First-principles data

orthorhombic MgFeRu intermetallic (space group Imma) by r²SCAN => ρ 6.60 g/cc, decomposition energy ΔE$_d$ (compound minus competing phases) 141 meV per atom, cohesive energy (E$_{coh}$) 4.16 eV atom⁻¹, electronic density of states at the Fermi level N(E$_F$) 0.69 per eV per atom
orthorhombic Ge$_3$Si (space group Pmma) by r²SCAN => ρ 4.62 g/cc, decomposition energy ΔE$_d$ (compound minus competing phases) 7 meV per atom, cohesive energy (E$_{coh}$) 4.07 eV atom⁻¹
orthorhombic nickel iridium sulfide Ni$_2$Ir$_2$S$_5$ (space group Pbcn) by r2SCAN+rVV10 => formation energy -0.4 eV atom⁻¹
TaMn (space group P4/nmm) by r²SCAN => ρ 12.36 g/cc, decomposition energy ΔE$_d$ (compound minus competing phases) 163 meV per atom, cohesive energy (E$_{coh}$) 5.56 eV atom⁻¹, electronic density of states at the Fermi level N(E$_F$) 0.61 per eV per atom
hexagonal gallium titanium nitride GaTiN$_2$ (space group P6$_3$/mmc) by r²SCAN => formation energy -1.1 eV atom⁻¹
Mo3Ge2 (space group P4/mbm) by r²SCAN => net magnetization 0.0 μB per atom
rhombohedral VSiSe$_3$ (space group R$\bar{3}$) by r2SCAN+rVV10 => maximum local magnetic moment 1.81 μB, net magnetization 0.00 T, energy advantage of parallel spin alignment over the best alternative arrangement -20 meV per magnetic atom
monoclinic lanthanum bismuth oxide LaBi$_3$O$_6$ (space group C2/c) by r2SCAN+rVV10 => theoretical minimum vertical gap between the valence and conduction bands 2.74 eV
TiVRu4Ge2 (space group R-3m), double counting: fixed, bands: r2scan, kelvin: 300 by r2SCAN+DMFT at 300 K with a fixed double counting, paramagnetic => charge gap of the paramagnetic DMFT solution 0.0 eV, largest long-time local moment (z component, paramagnetic DMFT) 0.75 μB, largest instantaneous local magnetic moment along one axis from DMFT 1.93 μB
Ag2Ir2O5 (space group Cmc21) by r²SCAN => formation energy -0.6 eV atom⁻¹
monoclinic yttrium ruthenium vanadium oxide YRuVO$_6$ (space group P2/c) by r²SCAN => maximum local magnetic moment 1.10 μB, net magnetization 0.00 T, magnitude of the spin polarisation of the Fermi-level density of states 1 %
monoclinic NiFe$_3$O$_5$F (space group P2$_1$) by r2SCAN+U => net magnetization 0.0 μB per atom